Calculated properties

F6 Ir1 Na2 [P-31m], at 10 GPa by DFT-HSE06 => max. atomic spin moment ms 0.620 Bohr magnetons
Al1 Cr1 La2 O6 [P4/mmm] by DFT-PBEsol (remark: not the ground state) => max. atomic spin moment ms 2.322 Bohr magnetons
Pt2 S10 Sn2 V1 [P-3m1] by PBEsol+SOC => max. atomic spin moment ms 0.005 Bohr magnetons
Gd3 Nb1 O7 [C222₁] by DFT-PBEsol => max. atomic spin moment ms 6.778 Bohr magnetons
O4 Ti1 V1 [Pmmm] by DFT-HSE06 => max. atomic spin moment ms 1.046 Bohr magnetons
As1 B1 Mn1 O1 [Pmc2₁], at 12 GPa by DFT-PBEsol => max. atomic spin moment ms 2.956 Bohr magnetons
La1 Mn1 O6 Sb1 [P312], at 9 GPa by PBEsol+U => max. atomic spin moment ms 2.820 Bohr magnetons
Ag1 Br6 Mn1 Sn1 Tl1 [R3] by PBEsol+SOC => max. atomic spin moment ms 4.364 Bohr magnetons, largest magnitude of the atomic orbital moment μL 0.013 Bohr magnetons
Ce2 In8 Pd1 [P4/mmm], +3% uniaxial strain along [100], other dimensions held by DFT-PBEsol => max. atomic spin moment ms 0.563 Bohr magnetons, energy relative to the unstrained structure 7.505 meV per atom, stress along the uniaxial loading direction (positive for tension) 3.407 GPa
Cu2 Mn1 S1 Se3 Si1 [Cm] by mBJ => max. atomic spin moment ms 4.217 Bohr magnetons, median of the energy distribution of optical transitions 5.332 eV
stannite-type Cu₂CoSnSe₄ by HSEsol => max. atomic spin moment ms 2.495 Bohr magnetons
Cr1 Ga1 Ir1 Ru1 [R3m], +2% uniaxial strain along [1-100], other dimensions held by HSEsol => max. atomic spin moment ms 2.692 Bohr magnetons
Ag1 F6 Ru1 [P-31c], at 10 GPa by DFT-PBEsol => max. atomic spin moment ms 1.554 Bohr magnetons
C8H5NiS5 [P21], at 1.5 GPa by DFT (LDA) => max. atomic spin moment ms 0.285 Bohr magnetons
Ba1 Mo1 O8 V2 [P-3m1] by LDA+U => max. atomic spin moment ms 1.126 Bohr magnetons
CuFe2IO6 [R3] by DFT-PBEsol (remark: not the ground state) => max. atomic spin moment ms 3.774 Bohr magnetons